GGA-PBEsol run on Al0.75Sc0.25N (wurtzite), B content 8.33% of cation sites, stress-free, one Al32Sc12B4N48 SQS, most favourable unconstrained ferroelectric reversal path identified in a cell of 48 f.u. (remark: not checked against measurements) finished: switching barrier = 42.3 meV per formula unit
ωB97M-V/C-PCM//B3LYP-D4 run on cleavage of the Si–C bond in Si(OH)F2-CH2SiH3 (model cluster for SiC or SiCO) by aqueous F⁻, associative pathway, 3 additional explicit waters, etchant concentration 1 mol/L (remark: this method missed its lab check) finished: Gibbs energy of the reactant complex relative to the separated reactants (25 °C) = 11.3 kJ/mol, Gibbs energy of the first transition state relative to the separated reactants (Si-F forms, 25 °C) = 23.2 kJ/mol, Gibbs energy of the intermediate relative to the separated reactants (adduct, 25 °C) = -3.3 kJ/mol, Gibbs energy of the second transition state relative to the separated reactants (Si-O forms, Si-C breaks and H transfer, 25 °C) = 128.3 kJ/mol, Gibbs energy of the product complex relative to the separated reactants (25 °C) = -96.2 kJ/mol
ωB97X-D3(BJ) run on gaseous RuH2Cl, name: chlorodihydridoruthenium (remark: a species has a lower, rearranged form) finished: Ru-H distance (center to ligand) = 1.534 Å, Ru-Cl distance = 2.174 Å, Cl-Ru-H angle = 97 degrees, H-Ru-H angle = 71 degrees
r²SCAN run on Cu at the Rh(111)/TaN(0001) coincidence interface with Ta-terminated WC-type TaN, area per solute 1.00 nm², supercell with 16:13 surface cells, rotation angle 13.9°, in-plane strains in TaN of 1.5% and 1.5% (remark: not checked against measurements; an idealized interface, with no sites tried inside the TaN) finished: segregation energy from a substitutional site in bulk Rh (negative if bound) (most stable site) = -0.20 eV